Calculated properties

compound  space group  theory  bandgap difference (lowest direct − fundamental, DD-r2SCANH) [eV]
AlSc2Rb3F12  No. 144  DD-r²SCANH with spin-orbit coupling  0.02
Be2Si2SbAs3  C2  DD-r²SCANH with spin-orbit coupling  0.00